crystal  space group  system  experiment  functional  remark  result
Ta3WMo2  Amm2  neutral point defect Ta(Mo) (8-fold site), supercell size: 24 atoms, reference: pure elements  -  r²SCAN+SOC  doubtful: it includes the strain energy of another functional's geometry  E_f 0.18 eV
CsAuBr3 perovskite  I4/mmm  -  -  DFT-PBE  -  mean atomic volume 37.2 Å3/atom
MoSiC2  R3m  point defect N(C) (3-fold site), 1 in every 14 substituted  -  DFT-PBEsol  doubtful: the average over energy may be far from the value at the Fermi level itself, and can even change the other way  density of states N(E) averaged over approximately EF ± 0.4 eV 0.517 states/eV per atom
ordered Sr2Mg0.5Zn0.5N2 (100)  Cmmm  t_film = 10.8 Å  -  DFT (LDA)  -  electron affinity (EA) 2.53 eV
LaYO3 (11-20)  P3m1  t_film = 7.6 Å  -  HSE06@PBE  -  VBM depth below vacuum 5.34 eV
BaHgO2 (11-20)  R-3m  t_film = 8.4 Å  -  DFT-PBE  -  E_surf 0.34 J/m²
ordered Ge0.5Si0.5O2 (110)  C2221  t_film = 10.0 Å  -  DFT-PBEsol  -  VBM depth below vacuum 8.06 eV
Na4CrSO8  Amm2  -  -  DFT-PBEsol  -  ΔHf -1.94 eV/atom
Ge3N4  P31c  -  a = 8.196, c = 5.93 Å (α)  DFT-r2SCAN  -  unit-cell parameter a 8.224 Å; unit-cell parameter c 5.946 Å
I3ClF12  Cm  -  -  PET-MAD-S 1.6+D3(BJ) (machine-learned potential)  -  G_VRH 7.63 GPa; aggregate Young's modulus Y (VRH) 20.36 GPa; highest Γ-point phonon frequency of the simulation cell 675.5 1/cm; energy relative to the composition-weighted average of IF3 and ClF3 in their Cmc21 forms 7.593 meV/atom; Poisson's ratio from the Hill-averaged bulk and shear moduli 0.334
zinc-blende BeS  F-43m  -  -  DFT-r2SCAN  -  highest Γ-point phonon frequency of the simulation cell 664.4 1/cm
CoNi2  P-3m1  -  -  DFT-PBEsol  -  unit-cell parameter a 2.452 Å; unit-cell parameter c 6.021 Å; density ρ 9.339 g/cm³; mean nearest-neighbour (NN) spacing 2.447 Å; shortest interatomic distance 2.447 Å
HfSnSiGeO8  Cmm2  -  -  MACE-MPA-0 (machine-learned potential)  -  mean atomic volume 10.6 Å3/atom
Mn3Sn (0001)  P63/mmc  t_film = 6.4 Å  -  DFT-PBE  -  density of states N(E) averaged over approximately EF ± 0.2 eV 1.196 states/eV per atom; spin polarization around the Fermi energy -10.47 %; largest on-site spin moment 2.621 μB
NbBiCl  P3m1  nanosheet, 4-layer stack  -  rev-vdW-DF2  doubtful: the differences between the cells may be largely numerical noise or rounding  density of states N(E) averaged over approximately EF ± 0.2 eV 0.574 states/eV per atom
ordered MgSn1.5Ge1.5O4  Pm  -  -  DFT-PBEsol  -  mean atomic volume 14.1 Å3/atom